Crystal, Symmetry, Case, Functional, Rigidity modulus [GPa], Tensile modulus [GPa]
orthorhombic Li₂NiO₂, -, -, r²SCAN+U, 57, 146
strontium cobalt oxide Sr₂Co₃O₈, R3̄m, -, r2SCAN meta-GGA, 51, 137
Sc₃SeS₃, I4₁32, -, r²SCAN+rVV10, 46, 113
Sr4Ta2O9, P-3c1, -, r2SCAN meta-GGA, 42, 112
Mg17GaAl11, Cm, -, r2SCAN meta-GGA, 27, 69
niobium molybdenum antimonide Nb₄MoSb₄, I4/m, -, r2SCAN meta-GGA, 58, 145
Ca2GeO4, Pnma, -, r²SCAN+rVV10, 48, 124
intermetallic Ta₃Os₂, I4/mmm, -, r2SCAN meta-GGA, 94, 254
intermetallic ErFe₂Co₃, P6/mmm, -, r2SCAN meta-GGA, 78, 199
intermetallic ZrCo₄Al, F4̄3m, NM calculation, r2SCAN meta-GGA, 87.4, 231
Hg₄Te₂SeS, I4̄, -, r²SCAN+rVV10, 13, 36
niobium diselenide, C2/m, -, r²SCAN+rVV10, 29, 71